[r2SCAN+rVV10] clean (001) surface of germanium with 2×1 periodicity, reaction SiH3Cl(g) → SiH2Cl* + H* (dissociative adsorption) at the two atoms of one dimer (bare Ge and bare Ge), 2.56 nm² supercell: change in activation energy on including ZPE, with the adsorbed state as the initial state = -0.05 eV, ZPE correction to the transition state energy, referenced to the separated reactants = -0.04 eV, ΔZPE_ads before reaction = 0.01 eV, difference in zero-point energy between the product and the separated reactants (product minus reactants) = 0.02 eV
[ωB97M-V//ωB97X-D3(BJ)] gas-phase dissociative ionization e⁻ + Si(NEtMe)(OMe)3 → Si(NEtMe)(OMe)2 + OCH3⁺ (rearranged) + 2 e⁻ (remark: not checked against measurements): reaction threshold energy from thermochemistry at 0 K = 12.47 eV
[DFT (LDA)] perovskite SrTiO3 with 1 Hf for Ti in 4 formula units, (110) film clamped to the lattice of SrRuO3, space group P1, pseudocubic axes a ≤ b (remark: the same calculation in PBEsol on the r2SCAN+rVV10 structure missed its lab check; for one orientation of the dopants): ion-clamped dielectric constant in the a direction = 5.69, ion-clamped dielectric constant along b = 5.74, high-frequency dielectric constant along c = 5.73
[PBE0-D3(BJ)] gaseous PbMe4: total dipole moment = 0.00 D, HOMO eigenvalue = -7.32 eV, theoretical H-L gap = 6.85 eV, zero-point vibrational energy = 374.9 kJ/mol, standard molar entropy at 298 K = 417 J/(mol K), harmonic wavenumber of the strongest infrared band = 774 cm^-1